Computed values

Ba$_3$SrMo$_4$O$_{16}$ (001) surface [P1], Sr-terminated, with O beneath, from the bulk band edges by r2SCAN => electron affinity χ 1.88 eV